First-principles data

quartz (SiO2) (P3_221), Ga–N complex (Ga_Si–N_O), charge +1, spin 1/2, about C1 symmetry, nucleus: Si with 4 O at 1.58 to 1.73 Å, 2.83 Å from the atom with the most spin by PBEsol on HSE06 geometries -> site spin magnetisation (Voronoi-cell integration) 0.006 electrons
diamond cubic Si (Fd-3m), vanadium interstitial, charge +1, spin 2, about D2d symmetry, nucleus: Si with 4 Si at 2.35 to 2.42 Å and 1 V at 2.75 Å, 2.75 Å from the atom with the most spin, mean of 2 alike by DD-PBE0 on HSE06 geometries (remark: the ground state is unsure) -> site spin magnetisation (Voronoi-cell integration) 0.081 electrons